First-principles data

## InVO4 (space group Cmcm)
optB86b-vdW results
bulk modulus K: 80 GPa
experiment: bulk modulus = 69 GPa (CrVO4-type)